DFT-LDA run on triclinic TiLaNO₂ [P1], arsenic dopant on an oxygen site (site 6 of 8), x_As = 12.5% (remark: doubtful) finished: M_tot per cell = 0.000 μB, maximum spin magnetic moment on a single atom = 0.000 μB
HSE06 hybrid DFT run on orthorhombic Ag₂K₂GeSe₄ (010) [Fddd], 10.2 Å thin film finished: calculated minimum direct band gap = 2.444 eV
HSE06 hybrid DFT run on L12 TaRh3 [Pm-3m], Na substituting for Ta, 1 in 8 finished: ΔE_sub = 4.14 eV
r2SCAN meta-GGA run on 211 MAX phase AlNb₂C, calcium dopant on a niobium site, x_Ca = 25% finished: D(E) averaged from about 0.4 eV below to about 0.4 eV above EF = 0.506 states/eV per atom
r²SCAN+SOC run on hexagonal Cu₆La₂Sr (101̄0) [P6/mmm], 6.4 Å thin film (remark: doubtful: it includes the strain energy of another functional's geometry) finished: surface energy per unit area = 1.21 J m-2
DFT (PBEsol) run on rhombohedral MoTi₄C₄N [R3̄m], bismuth dopant on a molybdenum site, 1-in-4 replacement finished: D(E) averaged from about 0.4 eV below to about 0.4 eV above EF = 0.337 states/eV per atom
HSE06 hybrid DFT run on rhombohedral CuY₂Mg₃ [R3̄m], neutral vacant copper site, 24-atom simulation cell, with respect to the elemental phases (remark: doubtful: it includes the strain energy of another functional's geometry) finished: E_form = 1.19 eV
SevenNet-0 (machine-learned potential) run on Ca4BiSb3O14 [C2/m] finished: compression modulus = 126 GPa
DFT-LDA run on AlB2-type HfB2 [P6/mmm], Na substituting for Hf, 1 in 8 (remark: doubtful: it includes the strain energy of another functional's geometry) finished: ΔE_sub = 4.85 eV
HISS run on tetragonal MoSc₂O₆ (001) [P4₂/mnm], 18.5 Å thin film (remark: doubtful: it includes the strain energy of another functional's geometry) finished: surface energy per unit area = 1.50 J m-2
PBEsol+DMFT run on monoclinic CoLaN₃ (010) [C2/m], 4.0 Å thin film finished: calculated bandgap = 0.00 eV
r2SCAN meta-GGA run on tetragonal In₂PSb (110) [I4̄2d], 6.6 Å thin film finished: surface energy per unit area = 0.59 J m-2
HISS run on orthorhombic Co₇Rh₃ (110) [Amm2], 5.8 Å thin film finished: calculated bandgap = 0.00 eV
HSE06 hybrid DFT run on Sc4SiTe3 [I4/mmm], Se substituting for Te (site 1 of 2), 1 in 15 finished: D(E) averaged from about 0.4 eV below to about 0.4 eV above EF = 0.362 states/eV per atom
DFT (PBEsol) run on tetragonal Pd₄Ni₂TiSc [P4̄m2] finished: D(E) averaged from about 0.4 eV below to about 0.4 eV above EF = 0.685 states/eV per atom, excess enthalpy over a mechanical mixture of P4/mmm ScTiPd₆ and P4/mmm ScTiNi₆ = 23.16 meV/atom
r2SCAN meta-GGA run on Ca2Ta2O7 [Fd-3m], Ag substituting for Ta, 1 in 8 finished: ΔE_sub = 13.08 eV
r2SCAN meta-GGA run on monoclinic BaHCl₂ [P2/m] finished: V/N = 25.0 Å3/atom
r²SCAN+rVV10 run on monoclinic ZnMnCr₂F₈ [C2/m] (remark: not the ground state; doubtful) finished: hole conductivity effective mass (directional harmonic mean) = 6.525 m₀
DFT (PBEsol) run on orthorhombic Li₂SiO₃ [Cmc2₁], neutral interstitial hydrogen atom, 36-atom simulation cell, with respect to the elemental phases finished: E_form = 3.56 eV
HSE06 hybrid DFT run on CaH2F4 [Fddd], (010) surface, 10.1 Å film finished: ionization potential (IP) = 10.32 eV
DFT-LDA run on KLaHf2O6 [C2/m] (remark: doubtful: it includes the strain energy of another functional's geometry) finished: E_f = -3.39 eV/atom
N12-SX run on tetragonal Ag₂TeI₄ (100) [I4/m], 12.0 Å thin film finished: EA = 4.65 eV
r²SCAN+rVV10 run on NbNiGe [Pnma], (100) surface, 12.5 Å film finished: calculated bandgap = 0.00 eV
HSE03 run on tetragonal Ru₅Hf₄Y (110) [P4/mmm], 9.1 Å thin film finished: calculated bandgap = 0.00 eV
DFT (PBEsol) run on Mo2IrRh5 [Amm2], neutral Rh-on-Ir antisite, 32-atom cell, from the pure elements finished: E_form = 0.15 eV
HSE06 hybrid DFT run on trigonal Ta₂BaO₆ (112̄0) [P3̄1m], 5.3 Å thin film finished: calculated minimum direct band gap = 5.927 eV [expt.: bulk Ta2BaO6 (tetragonal, P4/mbm): band gap = 3.8 eV]
r2SCAN meta-GGA run on triclinic Al₃InAs₃Sb [P1], neutral antimony-on-aluminum antisite (next to 2 As and 2 Sb), 32-atom simulation cell, with respect to the elemental phases finished: E_form = 2.58 eV
r2SCAN meta-GGA run on tetragonal SnAu₈ (110) [I4/mmm], 12.5 Å thin film finished: calculated bandgap = 0.00 eV
DFT (PBEsol) run on orthorhombic Nb₂ScB₄ (010) [Immm], 8.4 Å thin film finished: work function φ = 4.25 eV
r2SCAN meta-GGA run on tetragonal In₂TaTi₃ [P4/mmm] finished: V/N = 18.5 Å3/atom
DFT (PBEsol) run on rhombohedral Co₅Te₆ (101̄1) [R3̄], 5.4 Å thin film finished: D(E) averaged from about 0.2 eV below to about 0.2 eV above EF = 0.932 states/eV per atom
HSE06 hybrid DFT run on monoclinic TlNaS₃ [Cm], neutral vacant sodium site, supercell of 30 atoms finished: calculated largest Eg near the Fermi energy = 1.689 eV, calculated electronic gap between occupied and empty levels = 0.000 eV